At the r2SCAN+rVV10 level, Ba5NaAs2O in I4/mcm (remark: the magnetic order is undecided) shows a magnetic moment of 0.1 μB per atom.